First-principles data

When Nb [Im-3m] is calculated with GGA-PBE (remark: doubtful), the DOS within ~0.4 eV of E_F is 1.395 states/eV per atom.